First-principles data

Q: What does LDA (VWN) give for delta-Pd<sub>2</sub>Al<sub>3</sub> in No. 164?
A: The theoretical bandgap energy is 0.0 eV.

Q: What does HISS give for Y2C3N6 in C2/m (-3% biaxial strain in the (001) plane)?
A: The theoretical bandgap energy is 4.0 eV.

Q: What does HSEsol+SOC give for CdYAl in No. 194?
A: The theoretical bandgap energy is 0.0 eV.

Task: estimate the B3PW91 result for Sr2PtH4 in I4/mmm.
Answer: theoretical bandgap energy 1.9 eV

Q: What does DD-r²SCANH+SOC give for HgBe<sub>3</sub>Se<sub>4</sub> in No. 215?
A: The theoretical bandgap energy is 2.8 eV.

Task: estimate the RS-DDH result for ordered InTa<sub>0.5</sub>Nb<sub>0.5</sub>O<sub>4</sub> in No. 3.
Answer: theoretical bandgap energy 5.4 eV

Task: estimate the DFT-PBEsol result for Ti<sub>2</sub>CuGe in No. 123 (fixed Ti<sub>2</sub>CuSn cell).
Answer: theoretical bandgap energy 0.0 eV

Q: What does DFT-r2SCAN give for MgHfFe<sub>4</sub> in No. 216?
A: The theoretical bandgap energy is 0.0 eV.